DFT results

atomic H adsorbed on Mo(110), with half a layer of O in threefold hollows (2×1), coverage 0.89 per nm²; RPBE; shortest bond from adsorbate H to surface Mo 1.88 Å